Crystal & Symmetry & System & Functional & Remark & Result \\
\hline
Ca2CoSi & R3m & - & r²SCAN with spin–orbit coupling & - & orbital moments (spins along b, Co) 0.060 μB; orbital moments (spins along [0.74 0.37 1], Co) 0.049 μB \\
Al$_{3}$Fe$_{3}$V$_{2}$ & Immm & - & r²SCAN with spin–orbit coupling & - & orbital moments (spins along c, V) -0.005 μB \\
caesium hexafluoroosmate(V) & R$\bar{3}$m & - & r²SCAN & - & field gradient Vzz (Os) -2.03 ×10²¹ V/m²; field gradient's asymmetry (Os) 0.00 \\
monoclinic hafnium(IV) oxide & P2$_{1}$/c & Ba incorporated on the Hf sublattice neighboring C incorporated on the O sublattice & HSE06 & - & binding energy (positive if they attract) (Ba_Hf(-2) + C_O(+4) → Ba_Hf–C_O(+2)) 3.64 eV; binding energy (positive if they attract) (Ba_Hf(-2) + C_O(-2) → Ba_Hf–C_O(-4)) -1.74 eV \\
Ca$_{2}$SrZn & Immm & - & r²SCAN & - & net moment 0.00 μB per atom \\
C15 PrPt$_{2}$ & - & holes & HSE06 & - & Seebeck coefficient at 900 K (doping 1e+18 per cm³) 24 μV/K; Seebeck coefficient at 900 K (doping 1e+19 per cm³) 24 μV/K; Seebeck coefficient at 900 K (doping 1e+20 per cm³) 24 μV/K; Seebeck coefficient at 900 K (doping 1e+21 per cm³) 29 μV/K \\
rock-salt burnt lime & Fm$\bar{3}$m & Ca self-interstitial, at the allowed chemical potentials that minimize its formation energy & r²SCAN with HSE06 band edges & further charges may be stable & formation energy with Fermi level at valence band top (charge +2) -1.42 eV \\
G-phase Ni$_{16}$Si$_{7}$Zr$_{6}$ & - & - & r²SCAN & - & colour CIELAB (a*) -1 \\
Ga$_{2}$MnSe$_{3}$Te & P1 & - & r²SCAN+rVV10 & - & rms displacement at 298 K (Te, a) 0.108 Å; rms displacement at 298 K (Te, b) 0.110 Å; rms displacement at 298 K (Te, c) 0.116 Å; rms displacement at 298 K (Se, a) 0.111 Å; rms displacement at 298 K (Se, b) 0.111 Å; rms displacement at 298 K (Se, c) 0.105 Å \\
SnIrTe & P21/c & - & r²SCAN & - & field gradient Vzz (Ir) 14.1 ×10²¹ V/m²; field gradient's asymmetry (Ir) 0.22; quadrupole coupling size (Ir) 278 MHz; highest NQR line (Ir) 140 MHz \\
copper indium ditelluride & I$\bar{4}$2d & Te-on-In antisite defect & HSE06 & - & transition level above valence band (+1/0) 0.23 eV; transition level below conduction band (+1/0) 0.80 eV; transition level above valence band (0/-1) 0.52 eV; transition level below conduction band (0/-1) 0.50 eV \\
Cs3TlO2 & Pmmn & - & r²SCAN+rVV10 shifted to the HSE06 gap & - & direct absorption at 589 nm 4.5 per μm \\